First-principles data

HSE06 run on beta-Si3N4 [P63/m], As on Si's site, net spin 0 μB at charge -1 and 1 μB at charge -2 (remark: it has rearranged away from the named sites; one charge is never the lowest (negative U); the carrier changes its orbital on the way; such barriers missed their lab check, and real ones can be far lower) finished: Marcus capture barrier (electron capture at charge -1) = 0.11 eV, Marcus capture barrier (hole capture at charge -2) = 1.91 eV
HSE06 run on monoclinic HfO2, Ir_Hf, net spin 0 μB at charge -1 and 1 μB at charge -2 (remark: a lower electronic state was found; one charge is never the lowest (negative U); the carrier changes its orbital on the way; one vibration describes it poorly; from an extrapolated curve; such barriers missed their lab check, and real ones can be far lower) finished: Marcus capture barrier (electron capture at charge -1) = 0.24 eV